Task: estimate the r2SCAN with HSE06 band edges result for the N self-interstitial in Hf2N2S (space group Immm) (in the growth regime where the defect forms most readily).
Answer: ΔEf(q = +3) with the Fermi energy at the VBM 2.14 eV, ΔEf(q = +2) with the Fermi energy at the VBM 2.66 eV, ΔEf(q = 0) with the Fermi energy at the VBM 3.57 eV, ΔEf(q = -1) with the Fermi energy at the VBM 4.60 eV and ΔEf(q = -3) with the Fermi energy at the VBM 10.37 eV

Task: estimate the r2SCAN with HSE06 band edges result for the Ti self-interstitial in ordered Hf0.5Ti0.5O2 (space group P2/c) (remark: further charges may be stable).
Answer: (+1/0) donor level above the valence band 3.87 eV and (+1/0) donor level below the conduction band 0.96 eV

Task: estimate the HSE06 result for a vacancy–Hf defect pair (V_O–Hf_Si) in quartz (SiO2) (space group P3_221) (remark: Hf_Si–v_O(+2) may not be converged; shallow levels aren't counted).
Answer: highest thermodynamically stable charge state 2 e

Task: estimate the r2SCAN result for the In9Ni4Pr11 (100) surface (space group Cmmm) (terminated by 2 In (out of Ni2In2), with 2 Pr, Pr, 2 Ni (out of Ni2In2) and 2 In beneath).
Answer: work function 3.5 eV

Task: estimate the r2SCAN with HSE06 band edges result for a Li substitutional on Zn in ordered Mg0.5Zn0.5Se0.5S0.5 (space group R3m) (in the growth regime where the defect forms most readily) (remark: further charges may be stable).
Answer: E_form (EF at midgap) 0.10 eV

Q: What does r2SCAN with HSE06 band edges give for N on Se's site in CuBSeS (space group Cc)?
A: The (0/-1) acceptor level above the valence band is 0.07 eV and the (0/-1) acceptor level below the conduction band is 2.31 eV.

Q: What does r2SCAN give for the Zn2PtBa2 (20-1) surface (space group C2/m) (Zn-terminated, with Ba beneath)?
A: The work function is 2.4 eV.

Q: What does r2SCAN give for the (010) surface of La3Mg2Au3Sn (space group Amm2) (ending in Au over La and, on the other side, ending in Mg over LaAuSn)?
A: The average surface energy is 1.01 J/m^2 and the mean tensile surface stress τ (in-plane average) is 0.9 N/m.

Task: estimate the HSE06 result for a vacancy on the Zn sublattice in spinel Ga2ZnO4 (remark: further charges may be stable).
Answer: (-1/-2) double acceptor level above the valence band 1.49 eV and (-1/-2) double acceptor level below the conduction band 2.91 eV

Q: What does CCSD(T) embedded in RPA+ give for O vacancy hopping in monoclinic HfO2 (q = +2) (remark: not checked against measurements)?
A: The migration barrier for the second-shortest hop (2.57 Å) is 1.03 eV.

Q: What does r2SCAN+rVV10 give for the MnTe2S6 (20-1) surface (space group C2/m) (terminated by 2 S, with S beneath)?
A: The tensile surface stress τ averaged over in-plane directions is 0.0 N/m.

Task: estimate the r2SCAN with HSE06 band edges result for antisite Si on the Mg sublattice in melilite-type MgBa2Si2O7 (remark: further charges may be stable).
Answer: ZPL energy for hole capture by the 0 charge state 4.48 eV, relaxation energy for hole capture in charge state 0 1.76 eV, mean phonon energy of the q → q + 1 hole-capture transition with q = 0 66 meV, lower bound on the Huang–Rhys factor S for hole capture in charge state 0 26.6, classical activation barrier to radiationless hole capture at a centre of charge 0 1.06 eV and photoluminescence peak energy for radiative recombination of a valence-band hole with the defect in charge state 0 2.73 eV

Task: estimate the r2SCAN+U result for a random alloy of LaV0.25Rh0.75O3 (space group Pnma).
Answer: formation energy -2.7 eV per atom

Task: estimate the r2SCAN result for a random solid solution of (YxSc1−x)2Si2O7 (x = 0.1) (space group C2/m) (remark: The cell didn't keep the structure that is given, since the atoms of one kind of site moved 0.09 Å together, so its values are those of a distorted form).
Answer: V/N 12 Å³ per atom

Q: What does r2SCAN+U give for the (110) surface of ZnMn2O4 (space group I41/amd) (ending in half a plane of Zn over 2 O)?
A: The magnetic moment within the atomic spheres of the uppermost Mn atoms is 3.31 μB.

Task: estimate the r2SCAN result for the RhSc5 (001) surface (space group C2/m) (Sc-terminated, with Sc and Rh beneath and, on the other side, Sc-terminated, with Sc and Sc beneath).
Answer: average surface energy 1.28 J/m^2 and mean tensile surface stress τ (in-plane average) 0.8 N/m

Q: What does r2SCAN with HSE06 band edges give for an In substitutional on Zn in Al10ZnO16 (space group R3m)?
A: The number of unpaired electrons in the +1 charge state is 0.00, the number of unpaired electrons in the 0 charge state is 1 and the number of unpaired electrons in the -1 charge state is 0.00.

Q: What does r2SCAN+rVV10 with HSE06 band edges give for C vacancy in C18H12Lu2O14 (space group P-1) (site 2i at 0.13 0.45 0.08) (remark: further charges may be stable)?
A: The number of unpaired electrons in the +1 charge state is 1, the number of unpaired electrons in the 0 charge state is 0.00 and the number of unpaired electrons in the -1 charge state is 1.

Q: What does r2SCAN give for the (11-20) surface of LaAgZnAs2 (space group P3m1) (ending in LaAgZnAs2 over LaAgZnAs2, from the bulk band edges)?
A: The E_vac − E_CBM is 3.3 eV.

Q: What does r2SCAN+rVV10 give for a neutral vacancy on the Zn sublattice in ordered Hg0.8Zn0.2Te (space group R3m) (zinc chemical potential at its upper limit)?
A: The E_form is 1.9 eV.

Task: estimate the r2SCAN result for the (210) surface of tetragonal BaTiO3 (space group P4mm) (ending in half a plane of BaO over TiO2).
Answer: calculated surface electronic gap 2.23 eV

Q: What does r2SCAN give for the Zn2Sr2Sb2O (11-20) surface (space group P6_3/mmc) (Zn2Sr2Sb2O-terminated, with Zn2Sr2Sb2O beneath, from the bulk band edges)?
A: The ionisation energy is 3.7 eV.

Q: What does r2SCAN+U give for the (110) surface of Sr2MnGaO5 (space group Ima2) (ending in half a plane of Mn over SrO)?
A: The average surface energy is 1.15 J/m^2, the occupied surface-state energy relative to the VBM is 0.31 eV and the mean tensile surface stress τ (in-plane average) is 0.6 N/m.

Q: What does r2SCAN give for the KPrS2O8 (011) surface (space group P-1) (K-terminated, with O beneath)?
A: The tensile surface stress τ averaged over in-plane directions is 0.7 N/m.